First-principles data

Crystal	Symmetry	Case	Theory	Remark	Result
HfO2 film on the GaN(0001) substrate	-	Ga atom (bonded to 4 N at 1.93 to 2.01 Å; 2.0 Å from the defect's centre; 1.5 Å into the GaN from the interface at the N face (000-1) of GaN) at an N dangling bond (backed by three Ga) (charge +1; 0.9 Å into the GaN from the interface at the N face (000-1) of GaN) in a stack	HSE06	one small model of the interface; the defect has rebonded away from its first site	IAO partial charge on Ga in the ground state 0.83 e
tetragonal Ti2CN	I41/amd	interstitial Be diffusion, alloy with an ordered atomic arrangement	PBEsol on r2SCAN geometries	not checked against measurements	activation energy for migration in the [100] direction 1.86 eV; barrier to long-range 3D migration 1.99 eV; dissolution energy of Be at the rate-limiting saddle point (reference: bulk beryllium) 5.09 eV
gaseous GaMe2(dmp)	-	name: (3-dimethylaminopropyl)dimethylgallium	binary-encounter-Bethe (BEB) theory on G0W0 levels//ωB97X-D3(BJ)	not checked against measurements	electron energy at the ionization cross section maximum 73 eV
amorphous Ga-Zn oxide (Ga:Zn = 1:1)	-	O atom (bonded to 2 Ga and 1 Zn at 1.83 to 1.94 Å), defect-free, quenched sample 8	HSE06 on r2SCAN geometries	such values missed their lab check; a learned potential made the glass	C_Q(¹⁷O) 5.40 MHz
(Ga, Y) co-doped layered hexagonal AlN with 12.5% Ga and 12.5% Y on the cation sites, layers held flat	-	fully relaxed, single Al36Ga6Y6N48 SQS	r2SCAN+rVV10	not checked against measurements	a lattice parameter 3.386 Å; c-axis lattice constant 4.333 Å
gas-phase oxidative-addition pathway from RhH(PF3)3 + SiH4 to RhH2(SiH3)(PF3)3	-	-	PBE0-D3(BJ)//ωB97X-D3(BJ)	the same calculation in ωB97M-V missed its lab check on activation energies; a far lower saddle may exist	H(TS) − ΣH(isolated starting reactants) at 298 K for step 2 of 2 on the singlet path -48.7 kJ/mol
fluorinated monoclinic HfO2(-111), with 18.3 F per nm²	-	reaction Hf(NMe3)* + NMe3(g) → Hf(NMe3)2* at a top Hf atom (originally bonded to 6 F; already out on the surface, 6.3 Å from its lattice site), in a rebuilt form of the surface, 1.31 nm² cell	ωB97M-V//r2SCAN+rVV10	not checked against measurements; includes a rearrangement of the surface; the surface has many rebuilt forms, and lower ones may exist; the surface is metastable, as it has a lower form	reaction energy of ligand uptake -1.36 eV
cubic Y2O3	Ia-3	Ni substitutional on Y (NiY), charge 0, spin 1/2, on the Y site with 6 O at a mean 2.28 Å, about Ci symmetry, nucleus: Y with 6 O at 2.24 to 2.34 Å, 3.4 Å from the atom with the most spin, mean of 2 alike	HSE06	hardly checked against measurements for such a metal; the isotropic part lacks core polarization	isotropic HFCC of ⁸⁹Y -1.03 MHz; A_dip(⁸⁹Y) (A∥ = A_iso + 2A_dip) 0.18 MHz
CH3CH(CH3)OH* → CH3C(CH3)OH* + H* on Ru(0001) precovered with 5.9 CH3/nm²	-	supercell area of 1.02 nm²	RPBE//rev-vdW-DF2	-	transition-state energy relative to the gas-phase reactant 2.11 eV; ETS(covered) − ETS(clean), both relative to the gas phase 0.97 eV
wurtzite AlN	P63mc	Sc on Al's site next to Ti on Al's site, charge 0, spin 1/2, about Cs symmetry, nucleus: N with 2 Al at 1.85 Å, 1 Sc at 2.03 Å and 1 Ti at 2.03 Å, 2.03 Å from the atom with the most spin	PBEsol on HSE06 geometries	-	isotropic part of the nitrogen-14 hyperfine tensor -3.56 MHz; dipolar hyperfine coupling T of ¹⁴N (A∥ = A_iso + 2T) 1.59 MHz; CQ(¹⁴N) -1.05 MHz; site spin magnetisation (Voronoi-cell integration) 0.044 electrons
cubic BAs	F-43m	Cu substituting for B, in its lowest form at each charge	HSE06	it may have changed its form; not checked against measurements	change in defect formation energy at -1% strain under uniaxial stress along [110] for charge state -1, most favorable orientation, Fermi level at the VBM -60 meV
β-Si3N4(0001) covered with OH (6.0 nm⁻²) and NH (6.0 nm⁻²)	-	band of the umbrella of CH3 bonded to Si (3 modes per cell) at the reacting site after the step O-H* + SiMe3(NMe2) → O-SiMe3* + HNMe2, 1.5 nm² surface cell	PBEsol	not checked against measurements; the product may have lower forms	out-of-plane IR intensity per cell 15 km/mol
ferroelectric orthorhombic HfO2	-	vacancy–Si defect pair (VO–SiHf), charge -1, spin 1/2, on the O site with 3 Hf at a mean 2.10 Å, about C1 symmetry, nucleus: O with 1 Si at 1.75 Å and 2 Hf at 2.08 to 2.24 Å, 1.75 Å from the atom with the most spin	r2SCAN on HSE06 geometries	the electron may be partly the host's own; the sign means little, as η is near 1	quadrupolar coupling constant χ of oxygen-17 -2.88 MHz
cubic Cu	Fm-3m	cleavage fracture on a (100) plane decorated with S_Cu substitutional defects, 3.92 S atoms/nm² (1 per 4 primitive surface cells), charge-neutral supercell, cleaved between atomic layers 1.79 Å apart	PBEsol on rescaled r2SCAN geometries	the same calculation in r2SCAN missed its lab check	change in relaxed cleavage energy per sulfur atom (energy of segregation from the crystal to the cleaved surface, negative means embrittlement) -1.31 eV; change in relaxed work of separation ΔW_sep/W_sep,0 relative to the pure crystal -22.6 %
cubic GaAs	F-43m	substitutional Sn on the Ga site at the Ga-core 30° Shockley partial, Burgers vector 1/6⟨112⟩, line along ⟨110⟩, glide plane (111), core structure: glide set, with its core atoms paired along the line, one defect per 16.0 Å of line	r2SCAN	this method missed its lab check in Si; includes the potential of a charged line, which depends on the cell	Eb to the dislocation (q = +1, Eb > 0 attractive) 0.61 eV
cubic GaP	-	O–Mg defect pair (OP–MgGa), charge 0, atom: Mg with 1 O at 2.10 Å and 3 P at 2.52 Å, part of the defect	r2SCAN ΔSCF	such values missed their lab check, which had only other elements; one k-point can split like atoms by about 0.3 eV; the frozen core may make Mg's shifts 10 to 20% too large	Mg 2p core-level binding energy shift relative to substitutional Mg on the Ga site in charge state -1 1.32 eV; Mg 2p initial-state CLS vs. Mg_Ga (q = -1) 1.11 eV; final-state relaxation contribution to the Mg 2p BE shift (reference: Mg on the Ga sublattice at charge -1) 0.21 eV